Computed values

- cubic RhNi3 (Pm-3m): PBEsol orbital moment of the most magnetic element 0.045 μB